DFT results

r2SCAN+rVV10 gives HBO2 [Pna21] a magnetization M of 0.00 μ_B/atom. rev-vdW-DF2 predicts that ZrCl3 [P63/mcm] has a magnetization M of 0.00 μ_B/atom. r²SCAN predicts that Ni3GaN [Pm-3m] has a magnetization M of 0.00 μ_B/atom. r2SCAN+rVV10 predicts that BaCaCl8 [P-1] has a magnetization M of 0.00 μ_B/atom. r²SCAN predicts that HfMnB4 [P6/mmm] has a magnetization M of 0.00 μ_B/atom. r²SCAN predicts that Rb2Ag3P2 [P3m1] has a magnetization M of 0.00 μ_B/atom. r2SCAN+rVV10 predicts that BiSnTe [P-3m1] has a magnetization M of 0.00 μ_B/atom. r²SCAN predicts that Sr2PdTiO6 [R-3] has a magnetization M of 0.00 μ_B/atom. HSE predicts that delafossite LuAgO2 [R-3m] has a magnetization M of 0.00 μ_B/atom. r2SCAN+rVV10 gives CoPtCu2Au7O2 [P3m1] (remark: the magnetic order is undecided) a magnetization M of 0.00 μ_B/atom. r2SCAN+rVV10 gives Mg2In3N2 [I4/mmm] a magnetization M of 0.00 μ_B/atom. r²SCAN gives Y3S4 [Pm-3m] a magnetization M of 0.00 μ_B/atom. r2SCAN+rVV10 gives BeSn(PO4)2 [P-4] a magnetization M of 0.00 μ_B/atom. HSE06+D3 gives GaOCl [Pca21] a magnetization M of 0.00 μ_B/atom. r²SCAN predicts that KMg4(BO3)3 [P2/c] has a magnetization M of 0.00 μ_B/atom. r²SCAN gives LiMgSCl [Pmn21] a magnetization M of 0.00 μ_B/atom. r²SCAN predicts that ZnF2 [I4/m] has a magnetization M of 0.00 μ_B/atom. r2SCAN+rVV10 predicts that CsRbAu2 [R-3m] has a magnetization M of 0.00 μ_B/atom. r2SCAN+rVV10 gives CdSiAs2 [Pna21] a magnetization M of 0.00 μ_B/atom. HSE gives Hg2GeO4 [Fddd] a magnetization M of 0.00 μ_B/atom. r²SCAN gives Tc2PH [P63/mmc] a magnetization M of 0.00 μ_B/atom. r²SCAN predicts that KGaGe [P63/mmc] has a magnetization M of 0.00 μ_B/atom. r2SCAN+rVV10 gives InSb2Se4Br [P3m1] a magnetization M of 0.00 μ_B/atom. HSE06+D3 predicts that CaMn2P2 [P-3m1] has a magnetization M of 0.00 μ_B/atom. optB86b-vdW gives ZrBrCl4 [C2] a magnetization M of 0.00 μ_B/atom. r²SCAN predicts that LiThCuP2 [P3m1] has a magnetization M of 0.00 μ_B/atom. r²SCAN predicts that NiOsSb4 [P21/c] has a magnetization M of 0.00 μ_B/atom. HSE predicts that KNa2BN2 [I4/mmm] has a magnetization M of 0.00 μ_B/atom. r2SCAN+rVV10 predicts that KIn2PS2 [P-4m2] has a magnetization M of 0.00 μ_B/atom. r2SCAN+rVV10 gives HgZrTe [P4/nmm] a magnetization M of 0.00 μ_B/atom. r²SCAN gives LiMg2AlO4 [Cmmm] a magnetization M of 0.00 μ_B/atom. r²SCAN gives AlSnF5 [P4] a magnetization M of 0.00 μ_B/atom.